DFT results

1. Y2SiS (I41/amd): r2SCAN bulk modulus 79 GPa